DFT results

InGaSSe (No. 8), free-standing 2D crystal, 2-layer stack by PET-MAD-S 1.6+D3(BJ) (machine-learned potential) -> cleaving energy 0.30 J/m^2